DFT results

Task: estimate the DD-r²SCANH with spin-orbit coupling result for O3 Si1 Sn1 [P2/c].
Answer: computed bandgap energy 4.42 eV

Task: estimate the GW (G0W0@r²SCAN) result for 2H-WSe2 [P63/mmc] (start: r²SCAN).
Answer: computed bandgap energy 1.50 eV
As measured, it has a band gap of 1.2 eV (2H, bulk, indirect).

Task: estimate the r²SCAN+rVV10 result for Ge1 Na2 O4 Zn1 [Pc].
Answer: computed bandgap energy 3.27 eV

Task: estimate the HSE06 result for Cs4 Te4 Zr1 [C2/c].
Answer: computed bandgap energy 3.05 eV